{"formula": "bare Rh(111) following iodine adsorption, 12.1 × 10¹⁴ cm⁻² I added", "case": "0.75 nm^2 surface supercell", "xc": "r2SCAN+rVV10", "remark": "a rebuilt layer, which a real surface needn't reach; from a provisional projection; r2SCAN+rVV10's magnetism here may be an artefact", "average I–Rh ICOHP of added I bonded to 1 Rh [eV]": -2.36, "mean BO(I–Rh) by ICOBI, added I bonded to 1 Rh": 0.55}